First-principles data

| Formula | Symmetry | System | Method | Remark | E_f [eV per atom] | measured |
|---|---|---|---|---|---|---|
| Hf2WRuN4 | Pmmm | - | DFT-LDA | doubtful: it includes the strain energy of another functional's geometry | -1.02 | - |
| Fe2RhAl | P4/mmm | - | DFT-LDA | doubtful: it includes the strain energy of another functional's geometry | -0.16 | - |
| TaTi3C4 | P-43m | - | GGA-PBE | doubtful: it includes the strain energy of another functional's geometry | -0.24 | - |
| TaSiCSn | P3m1 | - | GGA-PBE | doubtful: it includes the strain energy of another functional's geometry | 0.61 | - |
| Ga5AlP6 | Pm | - | GGA-PBE | - | -0.46 | - |
| γ-MoC | - | - | GGA-PBEsol | - | -0.23 | formation enthalpy -8.4 kJ/mol (simple hexagonal, 298 K) |
| TaNbCN | R3m | - | GGA-PBEsol | - | -0.95 | - |
| SnMgS2 | P4mm | - | rSCAN | doubtful: it includes the strain energy of another functional's geometry | -0.78 | - |
| ScTaIn2As2 | F222 | - | GGA-PBEsol | - | -0.26 | - |
| Ti3NbN4 | R-3m | - | GGA-PBEsol | - | -1.78 | - |
| Hf4Se4TeS3 | - | two-dimensional structure | r2SCAN meta-GGA | doubtful: it includes the strain energy of another functional's geometry | -1.57 | - |
| Cd6S5Se | Cm | - | MACE-MPA-0 (machine-learned potential) | - | -0.65 | - |